Within DFT (r2SCAN), Sc<sub>3</sub>HfIr<sub>8</sub>Al<sub>4</sub> in Pm-3m is found to have a volume of 15.1 Å³/atom.